compound  space group  case  functional  result  experimental value
Ti₃Ni₃GeSi₂  #44  in the Ti₃Pt₃GeSi₂ lattice  HSE  calculated lowest direct band-gap energy E_dir 0.959 eV; median photon energy hν for optical transitions 2.619 eV  -
SiO₂ (silicon dioxide)  #19  (010) in-plane biaxial strain of +1%  BEEF-vdW  electron effective mass m* 0.55 mₑ  SiO2 (amorphous): electron mass 0.5 m_e (film, tunnelling effective mass, thermally grown thin oxide, Fowler-Nordheim tunnelling)